Simulation summary

Task: estimate the r²SCAN result for TmBi2O4I [P4/mmm].
Answer: density-of-states mass of conduction electrons 0.25 m_0, effective DOS Nc (T = 300 K) 3.1e+18 per cm³, energy separation between the two lowest conduction bands 1.74 eV, mh 0.72 m_0, density-of-states mass md* for holes 3.3 m_0 and valence-band effective DOS at 300 K 1.5e+20 per cm³

Q: What does r2SCAN+rVV10 give for Ba3SiBr2 [C2/m]?
A: The density-of-states mass of conduction electrons is 0.98 m_0, the effective DOS Nc (T = 300 K) is 2.4e+19 per cm³, the energy separation between the two lowest conduction bands is 0.33 eV, the mh is 2.2 m_0, the density-of-states mass md* for holes is 3.4 m_0 and the valence-band effective DOS at 300 K is 1.6e+20 per cm³.

Q: What does r2SCAN+U give for SrMo(PO4)2 [P-1]?
A: The density-of-states mass of conduction electrons is 23 m_0, the effective DOS Nc (T = 300 K) is 2.8e+21 per cm³, the ΔE to next CB (same spin) is 1.13 eV, the mh is 38 m_0, the density-of-states mass md* for holes is 18 m_0 and the valence-band effective DOS at 300 K is 1.9e+21 per cm³.

Task: estimate the r²SCAN result for RbCaPbF7 [Cmcm].
Answer: density-of-states mass of conduction electrons 0.92 m_0, effective DOS Nc (T = 300 K) 2.2e+19 per cm³, energy separation between the two lowest conduction bands 0.26 eV, mh 16 m_0, density-of-states mass md* for holes 18 m_0 and valence-band effective DOS at 300 K 1.9e+21 per cm³

Q: What does r²SCAN give for Rb3Y3NpO8 [R-3m]?
A: The density-of-states mass of conduction electrons is 13 m_0, the effective DOS Nc (T = 300 K) is 1.2e+21 per cm³, the ΔE to next CB (same spin) is 0.03 eV, the energy distance to the bottom of the conduction band of opposite spin is 0.51 eV, the mh is 23 m_0 and the density-of-states mass md* for holes is 20 m_0.

Task: estimate the r²SCAN result for LiBi3O4Cl2 [Amm2].
Answer: density-of-states mass of conduction electrons 0.71 m_0, effective DOS Nc (T = 300 K) 1.5e+19 per cm³, energy separation between the two lowest conduction bands 0.73 eV, mh 2.0 m_0, density-of-states mass md* for holes 3.5 m_0 and valence-band effective DOS at 300 K 1.6e+20 per cm³

Task: estimate the r²SCAN result for Cs3RbCu2F9 [P-3m1].
Answer: density-of-states mass of conduction electrons 14 m_0, effective DOS Nc (T = 300 K) 1.3e+21 per cm³, ΔE to next CB (same spin) 0.17 eV, mh 43 m_0, density-of-states mass md* for holes 16 m_0 and valence-band effective DOS at 300 K 1.6e+21 per cm³

Task: estimate the r²SCAN result for KCuFeS2 [I-4m2].
Answer: density-of-states mass of conduction electrons 0.99 m_0, effective DOS Nc (T = 300 K) 2.5e+19 per cm³, ΔE to next CB (same spin) 0.27 eV, mh 5.0 m_0, density-of-states mass md* for holes 5.6 m_0 and valence-band effective DOS at 300 K 3.3e+20 per cm³

Task: estimate the r2SCAN+rVV10 result for C12H12BIN2O3 [P-1].
Answer: density-of-states mass of conduction electrons 3.6 m_0, effective DOS Nc (T = 300 K) 1.7e+20 per cm³, energy separation between the two lowest conduction bands 0.02 eV, mh 12 m_0, density-of-states mass md* for holes 7.6 m_0 and valence-band effective DOS at 300 K 5.3e+20 per cm³

Q: What does r2SCAN+rVV10 give for C14H24Cu2O18 [P-1]?
A: The density-of-states mass of conduction electrons is 9.2 m_0, the effective DOS Nc (T = 300 K) is 7e+20 per cm³, the ΔE to next CB (same spin) is 0.00 eV, the energy distance to the bottom of the conduction band of opposite spin is 0.92 eV, the mh is 36 m_0 and the density-of-states mass md* for holes is 10 m_0.

Task: estimate the r2SCAN+U result for Li2FePuO6 [R3].
Answer: density-of-states mass of conduction electrons 1.6 m_0, effective DOS Nc (T = 300 K) 5.1e+19 per cm³, ΔE to next CB (same spin) 0.30 eV, energy distance to the bottom of the conduction band of opposite spin 0.25 eV, mh 3.4 m_0 and density-of-states mass md* for holes 5.4 m_0

Q: What does r²SCAN give for Tl2Rh2SnO6 [C2/m]?
A: The density-of-states mass of conduction electrons is 0.93 m_0, the effective DOS Nc (T = 300 K) is 2.2e+19 per cm³, the energy separation between the two lowest conduction bands is 1.23 eV, the mh is 3.7 m_0, the density-of-states mass md* for holes is 8.4 m_0 and the valence-band effective DOS at 300 K is 6.1e+20 per cm³.

Task: estimate the r2SCAN+rVV10 result for KCuGa2Cl8 [P-3].
Answer: density-of-states mass of conduction electrons 0.48 m_0, effective DOS Nc (T = 300 K) 8.4e+18 per cm³, energy separation between the two lowest conduction bands 0.82 eV, mh 29 m_0, density-of-states mass md* for holes 29 m_0 and valence-band effective DOS at 300 K 3.9e+21 per cm³

Task: estimate the r2SCAN+U result for Rb2GaWF6 [Fm-3m].
Answer: density-of-states mass of conduction electrons 5.5 m_0, effective DOS Nc (T = 300 K) 3.2e+20 per cm³, ΔE to next CB (same spin) 0.13 eV, density-of-states mass md* for holes 34 m_0, valence-band effective DOS at 300 K 5e+21 per cm³ and valence-band separation Ev1 − Ev2 within the VBM spin channel 0.00 eV

Task: estimate the r2SCAN+U result for CrO(OH) [Pmn21].
Answer: density-of-states mass of conduction electrons 1.9 m_0, effective DOS Nc (T = 300 K) 6.5e+19 per cm³, ΔE to next CB (same spin) 0.06 eV, mh 4.2 m_0, density-of-states mass md* for holes 8.4 m_0 and valence-band effective DOS at 300 K 6.1e+20 per cm³

Task: estimate the r²SCAN result for Cs3Sn2(SO4)2Cl3 [C2/m].
Answer: density-of-states mass of conduction electrons 1.9 m_0, effective DOS Nc (T = 300 K) 6.7e+19 per cm³, energy separation between the two lowest conduction bands 0.40 eV, mh 1.2 m_0, density-of-states mass md* for holes 3.0 m_0 and valence-band effective DOS at 300 K 1.3e+20 per cm³

Q: What does r2SCAN+rVV10 give for C16H12K2O6 [P2_1/c]?
A: The density-of-states mass of conduction electrons is 5.2 m_0, the effective DOS Nc (T = 300 K) is 3e+20 per cm³, the energy separation between the two lowest conduction bands is 0.00 eV, the mh is 14 m_0, the density-of-states mass md* for holes is 14 m_0 and the valence-band effective DOS at 300 K is 1.3e+21 per cm³.

Q: What does r2SCAN+U give for NaMnGeF5 [C2/c]?
A: The density-of-states mass of conduction electrons is 10 m_0, the effective DOS Nc (T = 300 K) is 8.2e+20 per cm³, the ΔE to next CB (same spin) is 0.62 eV, the mh is 10 m_0, the density-of-states mass md* for holes is 15 m_0 and the valence-band effective DOS at 300 K is 1.4e+21 per cm³.

Q: What does r2SCAN+U give for Ba2CaMnFe2F14 [C2/c]?
A: The density-of-states mass of conduction electrons is 24 m_0, the effective DOS Nc (T = 300 K) is 3e+21 per cm³, the ΔE to next CB (same spin) is 0.00 eV, the energy distance to the bottom of the conduction band of opposite spin is 3.31 eV, the density-of-states mass md* for holes is 15 m_0 and the valence-band effective DOS at 300 K is 1.4e+21 per cm³.

Task: estimate the r2SCAN+U result for Li2Mg2MnFe(PO4)4 [P1].
Answer: density-of-states mass of conduction electrons 15 m_0, effective DOS Nc (T = 300 K) 1.5e+21 per cm³, ΔE to next CB (same spin) 0.51 eV, density-of-states mass md* for holes 19 m_0, valence-band effective DOS at 300 K 2.2e+21 per cm³ and valence-band separation Ev1 − Ev2 within the VBM spin channel 0.31 eV

Q: What does r2SCAN+rVV10 give for Eu2GeSe4 [P2_1]?
A: The density-of-states mass of conduction electrons is 0.65 m_0, the effective DOS Nc (T = 300 K) is 1.3e+19 per cm³, the ΔE to next CB (same spin) is 0.10 eV, the energy distance to the bottom of the conduction band of opposite spin is 0.14 eV, the density-of-states mass md* for holes is 22 m_0 and the valence-band effective DOS at 300 K is 2.6e+21 per cm³.

Task: estimate the r2SCAN+U result for Na2AgNiO4 [P2/m].
Answer: density-of-states mass of conduction electrons 1.7 m_0, effective DOS Nc (T = 300 K) 5.5e+19 per cm³, ΔE to next CB (same spin) 0.21 eV, energy distance to the bottom of the conduction band of opposite spin 0.04 eV, mh 1.8 m_0 and density-of-states mass md* for holes 2.1 m_0

Q: What does r²SCAN give for NaPbCuS2 [P2/c]?
A: The density-of-states mass of conduction electrons is 0.43 m_0, the effective DOS Nc (T = 300 K) is 7e+18 per cm³, the energy separation between the two lowest conduction bands is 0.60 eV, the mh is 0.66 m_0, the density-of-states mass md* for holes is 0.67 m_0 and the valence-band effective DOS at 300 K is 1.4e+19 per cm³.

Q: What does r²SCAN give for disilver dichromate [P-1]?
A: The density-of-states mass of conduction electrons is 6.1 m_0, the effective DOS Nc (T = 300 K) is 3.7e+20 per cm³, the energy separation between the two lowest conduction bands is 0.03 eV, the mh is 5.4 m_0, the density-of-states mass md* for holes is 6.5 m_0 and the valence-band effective DOS at 300 K is 4.2e+20 per cm³.